Simulation summary

With HSE06 on r²SCAN+rVV10 geometries, we obtain for monoclinic P21/c HfO2 with Zr replacing 50% of the cations, the Zr filling neighbouring cation planes one after another, normal to the polar phase's c axis (variable-cell relaxation to zero stress, Hf16Zr16O64 supercell) (remark: not checked against measurements) a relative energy with respect to the ferroelectric Pca2_1 phase of -65.5 meV per formula unit.
With optB88-vdW//r²SCAN+rVV10, we obtain for the reaction Mo(PhEt)2 → C16H19Mo* + H* (by C-H scission, on the surface's metal atoms; Mo(PhEt)2 = bis(ethylbenzene)molybdenum) at a full inhibitor layer of pyridine (bound by pyridine → C5H4N* + ½ H2; 4.5 per nm²) on bare (100) face of TiN (lateral cell area: 1.78 nm²) (remark: not checked against measurements; its electronic state is in doubt; other bonds change too; the inhibitors move aside, over an unknown barrier) an E_TS − E_IS, with the adsorbed state as initial state (IS) of 2.67 eV.